{"formula": "Au9Ag2Sn", "sg": "P4/mmm", "case": "neutral Ag vacancy, 24-atom cell, from the pure elements", "xc": "vdW-DF3-opt1", "remark": "doubtful: it includes the strain energy of another functional's geometry", "formation energy E_f [eV]": 0.87}